## amorphous Fe38Co36B14Nb12
DFT (r2SCAN) results
remark: a learned potential made the glass
density: 8.070 g/cm³
mean coordination: 12.3
mean bond length: 2.529 Å
formation energy: 0.0274 eV/atom

## a-Ti0.19La0.1Te0.71Ox
r²SCAN+rVV10 results
remark: a learned potential made the glass
density: 5.310 g/cm³
Young's modulus: 49.2 GPa
mean coordination of the cations: 4.64
mean bond length: 2.046 Å
formation energy: -1.76 eV/atom

## amorphous Al39La37Mg24 oxide
DFT (r2SCAN) results
remark: a learned potential made the glass
static dielectric constant: 14.8

## a-Ge–As–Se (24 at.% Ge, 14 at.% As and 62 at.% Se)
DFT (r2SCAN) results
remark: a learned potential made the glass
static dielectric constant: 9.54

## amorphous Ge36Si27Se37
DFT (r2SCAN) results
remark: a learned potential made the glass
static dielectric constant: 14.0

## a-Sb–Se–S (43 at.% Sb, 51 at.% Se and 6 at.% S)
r²SCAN with HSE06's shift results
remark: a learned potential made the glass; this method failed a lab check: Tauc gap, between like materials
computed Tauc gap: 1.18 eV

## amorphous tin gallium indium oxide (Sn0.43Ga0.36In0.21O1.715)
r²SCAN with HSE06's shift results
remark: a learned potential made the glass
refractive index at 633 nm: 2.035

## a-Hf0.59Ta0.34Ba0.07Ox
r²SCAN+rVV10 results
remark: a learned potential made the glass
density: 8.548 g/cm³
Young's modulus: 122 GPa
mean coordination of the cations: 6.34
mean bond length: 2.134 Å
formation energy: -3.46 eV/atom

## amorphous As31Ge22Te47
r²SCAN with HSE06's shift results
remark: a learned potential made the glass
refractive index at 1550 nm: 4.354

## a-Al0.43Si0.38Zr0.1B0.09Ox
DFT (r2SCAN) results
remark: a learned potential made the glass
static dielectric constant: 7.76

## amorphous Zr47Hf31Si16Ti6 oxide
r²SCAN with HSE06's shift results
remark: a learned potential made the glass
computed Tauc gap: 4.93 eV
refractive index at 633 nm: 2.031

## amorphous In17Se52S31
r²SCAN+rVV10 results
remark: a learned potential made the glass
density: 4.153 g/cm³
Young's modulus: 19.9 GPa
mean coordination: 2.77
mean bond length: 2.484 Å
formation energy: -0.171 eV/atom

## a-Sc0.36Hf0.34Zr0.3Ox
r²SCAN with HSE06's shift results
remark: a learned potential made the glass
computed Tauc gap: 5.27 eV
refractive index at 633 nm: 2.132

## amorphous hafnium tellurium oxide (Te/(Hf+Te) = 0.09)
r²SCAN+rVV10 results
remark: a learned potential made the glass
density: 8.950 g/cm³
Young's modulus: 129 GPa
mean coordination of the cations: 6.20
mean bond length: 2.103 Å
formation energy: -3.48 eV/atom

## a-Si0.75N0.25:H (40 at.% H, 2.065 g/cm3)
r²SCAN+rVV10 results
remark: a learned potential made the glass
Young's modulus: 75.9 GPa
mean bond length: 2.049 Å
formation energy: -0.179 eV/atom
pressure: 2.9 GPa

## amorphous Mg50Si50 oxide
DFT (r2SCAN) results
remark: a learned potential made the glass
formation energy: -2.926 eV/atom

## amorphous Zn63Hf25Mg12 oxide
DFT (r2SCAN) results
remark: a learned potential made the glass
static dielectric constant: 14.7

## a-Hf-La-Sc-O-N (cation ratio Hf:La:Sc = 51:29:20, N/(N+O) = 0.19)
DFT (r2SCAN) results
remark: a learned potential made the glass
static dielectric constant: 21.5

## a-Al0.74Y0.18Hf0.08Ox
DFT (r2SCAN) results
remark: a learned potential made the glass
static dielectric constant: 11.7

## a-Ge–Si–Se (14 at.% Ge, 19 at.% Si and 67 at.% Se)
r²SCAN+rVV10 results
remark: a learned potential made the glass
density: 3.623 g/cm³
Young's modulus: 12.9 GPa
mean coordination: 2.66
mean bond length: 2.327 Å
formation energy: -0.312 eV/atom

## amorphous Si oxynitride with 75% N
r²SCAN+rVV10 results
remark: a learned potential made the glass
density: 2.911 g/cm³
Young's modulus: 212 GPa
mean coordination of the cations: 3.99
mean bond length: 1.720 Å
formation energy: -1.45 eV/atom

## amorphous Ni–Au alloy (54 at.% Ni and 46 at.% Au)
DFT (r2SCAN) results
remark: a learned potential made the glass
density: 14.33 g/cm³
mean coordination: 11.7
mean bond length: 2.659 Å

## a-Si-Zr-O-N (cation ratio Si:Zr = 89:11, N/(N+O) = 0.76)
r²SCAN+rVV10 results
remark: a learned potential made the glass
density: 3.295 g/cm³
Young's modulus: 199 GPa
mean coordination of the cations: 4.21
mean bond length: 1.786 Å
formation energy: -1.54 eV/atom

## a-SiBOx (Si:B = 82:18)
r²SCAN+rVV10 results
remark: a learned potential made the glass
density: 2.126 g/cm³
Young's modulus: 55.8 GPa
mean coordination of the cations: 3.81
mean bond length: 1.583 Å
formation energy: -2.90 eV/atom

## a-Si-Al-Y-Ti-O-N (cation ratio Si:Al:Y:Ti = 53:28:14:5, N/(N+O) = 0.36)
a learned potential results
density: 3.217 g/cm³
number density: 80.66 atoms/nm³
mean coordination of the cations: 4.47

## a-Al0.66Mg0.25P0.09Ox
DFT (r2SCAN) results
remark: a learned potential made the glass
static dielectric constant: 7.79

## a-Zr–Ti–Mg–N (46 at.% Zr, 20 at.% Ti, 15 at.% Mg and 19 at.% N)
DFT (r2SCAN) results
remark: a learned potential made the glass
density: 5.229 g/cm³
mean coordination: 11.2
mean bond length: 2.953 Å
formation energy: -0.530 eV/atom

## amorphous Sn45Ge26In18Ga11 oxide
r²SCAN+rVV10 results
remark: a learned potential made the glass
density: 6.042 g/cm³
Young's modulus: 116 GPa
mean coordination of the cations: 5.45
mean bond length: 2.011 Å
formation energy: -1.76 eV/atom

## a-Sb–Te–S (46 at.% Sb, 29 at.% Te and 25 at.% S)
r²SCAN+rVV10 results
remark: a learned potential made the glass
density: 5.282 g/cm³
Young's modulus: 21.3 GPa
mean coordination: 2.61
mean bond length: 2.742 Å
formation energy: -0.0681 eV/atom

## a-Si–Te–S (30 at.% Si, 34 at.% Te and 36 at.% S)
DFT (r2SCAN) results
remark: a learned potential made the glass
static dielectric constant: 7.20

## a-Zr0.55Si0.38Al0.07Ox
r²SCAN with HSE06's shift results
remark: a learned potential made the glass
computed Tauc gap: 5.49 eV
refractive index at 633 nm: 1.888

## a-Ge–As–Se–S (20 at.% Ge, 19 at.% As, 37 at.% Se and 24 at.% S)
r²SCAN with HSE06's shift results
remark: a learned potential made the glass; this method failed a lab check: Tauc gap, between like materials
computed Tauc gap: 1.90 eV